First-principles data

According to rev-vdW-DF2, Ga8ZrGe3Br32 in No. 12 has a formation energy from the elements of -0.77 eV/atom.

When CaCN2 (R-3m) is measured, the formation enthalpy is -352 kJ/mol (298 K). At the r²SCAN level, CaCN2 in R-3m shows a formation energy from the elements of -1.02 eV/atom.

At the r²SCAN level, L1₁-ordered PtCu shows a modulus of rigidity (G) of 82 GPa and an elastic modulus (E) of 218 GPa.

According to r²SCAN, Ru5Ir3 in No. 25 has an average volume per atom of 13.8 Å³ per atom.

At the r²SCAN level, HfZrC2 in No. 129 shows an average volume per atom of 12.8 Å³ per atom.

At the r2SCAN+rVV10 level, SnSe3 in No. 11 shows a modulus of rigidity (G) of 15 GPa and an elastic modulus (E) of 37 GPa.

At the HSE06 level, Tl5I2Cl3 in No. 12 shows a theoretical minimum direct band gap of 2.71 eV and a theoretical E_gap with SO coupling of 2.44 eV.

According to r2SCANh, Ca8MnGe7O24 in No. 2 has a ρ of 5.14 g/cc and an energy relative to competing phases of 60 meV atom⁻¹.

At the HSE06 level, Ca4HfN4 in No. 2 shows a theoretical minimum direct band gap of 2.28 eV.

At the r2SCAN+rVV10 level, Cu2GeTe2Se in No. 44 shows a modulus of rigidity (G) of 25 GPa and an elastic modulus (E) of 67 GPa.

At the r²SCAN level, Cr2SiO4 in No. 70 shows a largest local moment of 2.88 Bohr magnetons, a magnetisation μ_0M of 0.00 T and an energy by which FM order is favored over the best competing order of -218 meV per magnetic atom.

According to r²SCAN, CePdSb in P63/mmc has a ρ of 8.20 g/cc, an energy relative to competing phases of -84 meV atom⁻¹ and a crystal binding energy relative to isolated atoms of 4.73 eV/atom.